Calculated properties

Formula; Symmetry; System; Theory; Remark; Result; observed
TaNb3AsP3; Cm; -; SCAN; doubtful; DOS near EF (about ±0.2 eV) 0.121 states/eV per atom; -
Sn5GeSi2; Cm; -; DFT-PBEsol; -; DOS near EF (about ±0.2 eV) 0.034 states/eV per atom; -
AlB2P2As; P3m1; +2% biaxial strain in the (10-10) plane; DFT-PBE; -; DOS near EF (about ±0.2 eV) 0.245 states/eV per atom; -
NbCoCu; Imma; (001)-plane biaxial strain: -0.8%; DFT-PBEsol; -; "DOS near EF (about ±0.2 eV) 1.276 states/eV per atom; spin polarization near the Fermi level 4.27 %; largest on-site spin moment 0.164 μB; strain energy per atom 1.679 meV/atom; mean in-plane stress (negative in compression) -2.595 GPa"; -
ZrTaSiGe; Pmm2; P = 16 GPa; DFT-PBE; -; DOS near EF (about ±0.2 eV) 0.429 states/eV per atom; -
Co2PSb; P-6m2; -; DFT-PBE; -; "DOS near EF (about ±0.2 eV) 0.656 states/eV per atom; average vF 4.505 10⁵ m/s"; -
CuAlCr2Se6; R3; -; DFT-PBEsol; -; "DOS near EF (about ±0.2 eV) 0.554 states/eV per atom; spin polarization near the Fermi level 51.70 %; largest on-site spin moment 2.521 μB"; -
simple cubic Ge; -; -; GFN1-xTB (tight binding); -; "DOS near EF (about ±0.2 eV) 0.518 states/eV per atom; average vF 12.21 10⁵ m/s; arithmetic mean of the Voigt and Reuss shear moduli 28.68 GPa; Young's modulus E in the Hill approximation 78.51 GPa; c11 150.8 GPa; c12 74.26 GPa"; Ge (Fd-3m): shear modulus 54.8 GPa, Young's modulus 131.6 GPa (isotropic aggregate from single-crystal elastic data)
AlCu; P4/mmm; +2% equibiaxial strain in (110), other strain components zero; DFT (r2SCAN); -; "DOS near EF (about ±0.2 eV) 0.298 states/eV per atom; average vF 9.604 10⁵ m/s; strain energy per atom 9.999 meV/atom; mean in-plane stress (negative in compression) 5.807 GPa"; -
PtCoGeSi; P21/m; -; DFT (r2SCAN); -; DOS near EF (about ±0.2 eV) 0.186 states/eV per atom; -
TiSi; Cmmm; -; PW91; -; "DOS near EF (about ±0.2 eV) 0.586 states/eV per atom; average vF 4.195 10⁵ m/s"; -
Mo5Cr2; Fmmm; +1% biaxial strain in the (001) plane; revPBE; -; DOS near EF (about ±0.2 eV) 0.746 states/eV per atom; -
Ti2NbVSi4; Pmmm; -; DFT (r2SCAN); -; DOS near EF (about ±0.2 eV) 0.501 states/eV per atom; -
Mn2AlBi3; P-6m2; P = 9 GPa; DFT (r2SCAN); -; "DOS near EF (about ±0.2 eV) 0.581 states/eV per atom; spin polarization near the Fermi level -8.02 %; largest on-site spin moment 3.391 μB"; -
Al2PBi; R3m; (11-20)-plane biaxial strain: +1.5%; AM05; -; DOS near EF (about ±0.2 eV) 0.062 states/eV per atom; -
BaPd2Bi2; P4/mmm; -; SCAN; -; DOS near EF (about ±0.2 eV) 0.407 states/eV per atom; -
rock-salt AlP; -; -; DFT (r2SCAN); -; "DOS near EF (about ±0.2 eV) 0.280 states/eV per atom; average vF 6.436 10⁵ m/s"; -
Pt3Cd3Al2; Pmm2; -; DFT-PBE; -; DOS near EF (about ±0.2 eV) 0.311 states/eV per atom; -
NbTaCSi; R3m; -; DFT (r2SCAN); -; "DOS near EF (about ±0.2 eV) 0.631 states/eV per atom; average vF 5.156 10⁵ m/s"; -
ZrSi; Cmmm; same cell size and shape as TiSi; DFT-PBEsol; -; DOS near EF (about ±0.2 eV) 0.339 states/eV per atom; -
NbS2; -; 2D form, same cell size and shape as NbSe2; DFT-PBE; -; DOS near EF (about ±0.2 eV) 0.716 states/eV per atom; -
CaMn2PAs; P3m1; P = 8 GPa; r2SCAN+rVV10; -; "DOS near EF (about ±0.2 eV) 0.136 states/eV per atom; largest on-site spin moment 3.879 μB"; -
FePt2Li; P4/mmm; -; DFT-PBE; not the ground state; "DOS near EF (about ±0.2 eV) 0.729 states/eV per atom; average vF 3.666 10⁵ m/s; spin polarization near the Fermi level -53.27 %; largest on-site spin moment 3.072 μB"; -
GaTaSe4; P2/m; -; PBE+D3(BJ); -; DOS near EF (about ±0.2 eV) 0.301 states/eV per atom; -